{"compound": "clean NiSi(010) slab (Miller indices referred to the Pnma cell with b shortest)", "system": "surface Si atom (bonded to 4 Ni and Si, and to C of the adsorbate; level with the adsorbate-free surface's top heavy atom) beside intact adsorbed CF3COOH, adsorbate coverage of 0.89 per nm²", "method": "r2SCAN+rVV10", "remark": "the thin slab distorts; the surface is metastable, as it has a lower form; at best metastable, as a reacted form is lower", "shortest Si–Ni bond length [angstrom]": 2.31, "distance from Si to its farthest bonded Ni neighbor [angstrom]": 2.38, "Si–Si bond length [angstrom]": 2.53, "d(Si–C_ads) [angstrom]": 2.00}